{"formula": "NaSbTeO6", "sg": "P312", "xc": "HSE06 hybrid DFT", "calculated least direct gap [eV]": 4.78}
{"formula": "magnesium nickel oxide (Mg4NiO5)", "sg": "I4/mmm", "xc": "r2SCAN+U", "largest atomic moment [μB]": 1.66, "magnetisation [T]": 0.00, "lead of parallel spins over the best other order [meV per magnetic atom]": -84}
{"formula": "scandium magnesium nitride (ScMg7N2)", "sg": "P-3m1", "case": "spin-orbit: if heavy", "xc": "r2SCAN meta-GGA", "phonon-limited resistivity at 300 K along the best direction in r2SCAN, with any correction for spin-orbit coupling [μΩ cm]": 8.83, "ratio of the highest to the lowest resistivity by direction in r2SCAN, with any correction for spin-orbit coupling": 82.28, "phonon-limited resistivity at 77 K by Ziman's formula in r2SCAN, with any correction for spin-orbit coupling [μΩ cm]": 1.53, "rise of the phonon-limited resistivity with temperature at 300 K in r2SCAN, with any correction for spin-orbit coupling [% per K]": 0.387, "Drude lifetime of the electrons at 300 K in r2SCAN, with any correction for spin-orbit coupling [fs]": 22.1, "plasma energy in r2SCAN, with any correction for spin-orbit coupling [eV]": 4.10}
{"formula": "LiBO2", "sg": "Pca21", "xc": "r2SCAN meta-GGA", "net moment [μB per atom]": 0.00}
{"formula": "Sc(C2H3O2)(OCN)F", "sg": "P1", "xc": "HSE06 hybrid DFT", "calculated band gap [eV]": 5.65}
{"formula": "Dy2HfRu3", "sg": "P4/mmm", "xc": "GGA-PBEsol", "volume [Å³ per atom]": 17.9}
{"formula": "copper aluminum sulfide (Cu4AlS5)", "sg": "I-4", "xc": "r2SCAN meta-GGA", "width of the clear window above the lowest plasmon [eV]": 0.28, "width of the hyperbolic range of photon energy [eV]": 0.00, "chroma C*": 52, "lightness L*": 41, "redness a*": 50, "yellowness b*": 15}
{"formula": "NaAuGa2Te4", "sg": "I-4", "case": "(100) surface", "xc": "r2SCAN+rVV10", "surface energy [J/m²]": 0.36}
{"formula": "manganese beryllium boride (MnBeB3)", "sg": "P2/m", "xc": "GGA-PBEsol", "volume [Å³ per atom]": 7.5}
{"formula": "iron bismuth oxide (Fe2BiO)", "sg": "I4_1/amd", "xc": "r2SCAN, from the optical spectrum", "plasma energy of the free electrons [eV]": 2.49}
{"formula": "magnesium vanadium oxide (MgVO3)", "sg": "Pnma", "case": "bands: r2scan, kelvin: 600", "xc": "r2SCAN+DMFT on the frontier bands at 600 K, paramagnetic", "paramagnet's lasting local moment along one axis by DMFT on the frontier bands [μB]": 1}
{"formula": "cesium iridium arsenide (CsIr2As2)", "sg": "I4/mmm", "xc": "r2SCAN meta-GGA", "shear modulus [GPa]": 41, "Young's modulus [GPa]": 99}
{"formula": "SnGeSeS", "sg": "Pmc2_1", "case": "temperature: 900, bands: hse06, carriers: holes, doping: 19", "xc": "r2SCAN's bands fitted to HSE06's (with spin-orbit coupling)", "band gap of the bands used, in HSE06 with spin-orbit coupling [eV]": 1.30}
{"formula": "SrCaHgSn", "sg": "P4/nmm", "case": "(100) surface", "xc": "r2SCAN meta-GGA", "surface energy [J/m²]": 0.64}
{"formula": "Hf3Te2Se4", "sg": "P31m", "case": "temperature: 300, carriers: electrons, doping: 19", "xc": "phonons at Γ and the response to a field (r2SCAN+rVV10)", "static permittivity, as AMSET was given it": 34.0, "polar phonon's effective energy [meV]": 23}
{"formula": "Bi4CuGeIr7Te3Se8", "sg": "R3", "xc": "r2SCAN meta-GGA", "shear modulus [GPa]": 70, "Young's modulus [GPa]": 176}
{"formula": "NiPtS2", "sg": "P42/m", "case": "(121) surface, no spin", "xc": "r2SCAN meta-GGA", "ionization potential [eV]": 5.46}
{"formula": "Re3CN", "sg": "P6_3mc", "xc": "r2SCAN meta-GGA", "energy of formation [eV per atom]": -0.02}
{"formula": "zirconium disulphide", "sg": "P-3m1", "xc": "r2SCAN with the gap of HSE06, with independent particles", "highest principal refractive index at 1550 nm": 3.12}
{"formula": "TeSeO4", "sg": "P2_1", "xc": "r2SCAN+rVV10", "density [g/cm³]": 5.32, "energy above competing phases [meV/atom]": 17, "cohesive energy [eV/atom]": 3.70, "lab value": "TeSeO4 (Cc): density = 4.927 g/cm³ (X-ray diffraction)"}
{"formula": "rubidium platinum arsenide (Rb2PtAs2)", "sg": "Cmcm", "xc": "r2SCAN+rVV10", "volume [Å³ per atom]": 30.0}
{"formula": "MgCd3Sb8", "sg": "C222", "case": "temperature: 300, bands: hse06, doping: 19", "xc": "r2SCAN's bands fitted to HSE06's (with spin-orbit coupling)", "band gap of the bands used, in HSE06 with spin-orbit coupling, negative for an overlap [eV]": 0.62}
{"formula": "iron nickel silicide (Fe2NiSi)", "sg": "Fm-3m", "xc": "OFR2", "density [g/cm³]": 7.83, "states at Fermi level [per eV per atom]": 0.69}
{"formula": "nickel beryllium phosphide (NiBeP)", "sg": "F-43m", "xc": "r2SCAN meta-GGA", "energy of formation [eV per atom]": -0.44}
{"formula": "CaGe3Te4", "sg": "R3m", "case": "temperature: 600, bands: hse06, carriers: holes, doping: 19", "xc": "AMSET without the carriers' screening of phonons (r2SCAN's bands fitted to HSE06's, with spin-orbit coupling)", "Seebeck coefficient with 10¹⁹ holes per cm³ at 600 K by AMSET [μV/K]": 408, "peak power factor with holes at 600 K by AMSET [μW/(cm K²)]": 28.6, "peak power factor with holes at 600 K by AMSET along the best axis [μW/(cm K²)]": 32.6, "ratio of the best axis's peak power factor with holes at 600 K by AMSET to the worst axis's at that doping": 1.6, "peak figure of merit with holes at 600 K for an assumed lattice": 0.93}
{"formula": "Co3Ga4", "sg": "Im-3m", "xc": "r2SCAN meta-GGA", "energy of formation [eV per atom]": -0.17}
{"formula": "InAlN2", "sg": "Pna21", "xc": "r2SCAN+rVV10", "shear modulus [GPa]": 89, "Young's modulus [GPa]": 228}
{"formula": "TlSbSiO5", "sg": "R-3", "xc": "r2SCAN+rVV10", "energy of formation [eV per atom]": -2.02}
{"formula": "Cs2SrSnO4", "sg": "P21/c", "case": "temperature: 300", "xc": "Boltzmann equation in PET-MAD, on a structure that the potential relaxed and DFT didn't", "mean width of the phonons, as a share of their frequency, at 300 K by the Boltzmann equation in a learned potential [%]": 12.19}
{"formula": "CdRaSiS4", "sg": "Ama2", "xc": "r2SCAN, of the electrons alone, at long wavelengths", "birefringence": 0.172, "refractive index": 2.115}
{"formula": "MnGe2O6", "sg": "P4_2/mnm", "case": "temperature: 300, grain: 20", "xc": "r2SCAN meta-GGA", "share of the heat-carrying phonons' scattering that is by four-phonon collisions at 300 K by the Boltzmann equation in r2SCAN [%]": 2.6, "free path beyond which half of the heat is carried at 300 K by the Boltzmann equation in r2SCAN [nm]": 91.3}
{"formula": "dolomite CaMg(CO3)2", "sg": "R-3", "case": "(10-14) surface", "xc": "r2SCAN meta-GGA", "surface energy [J/m²]": 0.56}